Task: estimate the GLLB-SC result for O6 Sn5 (space group P2_1/c, no. 14).
Answer: hole mass (harmonic mean over directions) 0.857 m_e

Q: What does r2SCAN+rVV10 give for S5 Se1 Sn3 (space group P3m1, no. 156) (at 0.5 GPa)?
A: The volume is 23.1 Å³/atom.